DFT results

rev-vdW-DF2 gives the reaction CCC(C)O* → CCO* + C2* on Mo(110) (remark: this method missed its lab check) an E$_{a}$ from the adsorbed reactant of 0.48 eV.
r2SCAN+rVV10//rev-vdW-DF2 gives the reaction Al(CH3CH(CH2)CH3)(iPr-amd)* → Al(CH3CH(CH2)CH3)* + iPr-amd* on Al/Co-terminated CoAl(110) (iPr-amd: N,N'-diisopropylacetamidinate) (remark: the same calculation in rev-vdW-DF2 missed its lab check; the slab's lower magnetic state isn't used) an E$_{a}$ from the adsorbed reactant of 0.51 eV.
rev-vdW-DF2 predicts that the reaction Zn(C2H5)(acac)* → Zn(acac)* + C2H5* on Ir(111) (acac: acetylacetonate) (remark: this method missed its lab check) has an E$_{a}$ from the adsorbed reactant of 0.10 eV and a TS energy vs. gas-phase reactant of -2.46 eV.
RPBE//rev-vdW-DF2 gives the reaction SiCl2OC(CH3)(CHC(CH3)(O))* → acac* + SiCl2* on Ni/Si-terminated NiSi(010) (axes b < a < c) (acac: acetylacetonate) (remark: the barrier may be too low, as DFT didn't follow the whole path) an E$_{a}$ from the adsorbed reactant of 0.53 eV.